Computed values

- rhombohedral BaTiO3 in R3m, interstitial nitrogen atom (N_i): DD-RSH-CAM shortest N–O separation, defect charge +5 1.22 Å, shortest N–O separation, defect charge +3 1.23 Å, shortest N–O separation, defect charge +2 1.33 Å, shortest N–O separation, defect charge +1 1.21 Å, shortest N–O separation, defect charge 0 1.29 Å, shortest N–O separation, defect charge -1 1.38 Å